{"compound": "Mg2CdZnS4", "space_group": "R3m, #160", "method": "r2SCAN meta-GGA", "a [Å]": 3.987, "unit cell dimension c [Å]": 39.23}
{"compound": "MgCdZn2O4", "space_group": "Amm2, #38", "system": "Fe_Zn, doped with 25% iron", "method": "PBE+U", "M_tot per cell [Bohr magnetons]": 4.068, "largest on-site spin moment [Bohr magnetons]": 3.614}
{"compound": "(100) B3NP2 surface", "space_group": "Imm2, #44", "system": "slab thickness = 7.5 Å", "method": "LAK", "computed electronic band gap [eV]": 1.43}
{"compound": "NaLiTaNbO6", "space_group": "R3", "method": "DFT (PBE)", "compression modulus [GPa]": 103}
{"compound": "ZrSnSe4", "space_group": "P-3m1, #164", "method": "PBE+D3(BJ)", "a [Å]": 3.786, "unit cell dimension c [Å]": 12.10}
{"compound": "Bi2Sb2Se3Te3", "space_group": "Cm, #8", "method": "PBE+D3(BJ)", "a [Å]": 20.04, "b-axis length [Å]": 4.200, "unit cell dimension c [Å]": 7.245, "calculated density [g cm⁻³]": 7.014, "average nearest-neighbour interatomic distance [Å]": 2.902, "conventional unit-cell parameter β [degrees]": 95.96}
{"compound": "Zr2N", "space_group": "P42/mnm, #136", "system": "v_Zr^0, 24-atom supercell", "method": "TPSS", "remark": "doubtful: the average over energy may be far from the value at the Fermi level itself, and can even change the other way", "density of electronic states g(E) within roughly 0.4 eV on either side of the Fermi level [states/eV per atom]": 0.608}
{"compound": "Tl2NiSnTe4", "space_group": "I-42m, #121", "method": "DFT (PBEsol)", "net magnetic moment μ [μ_B/atom]": 0.07}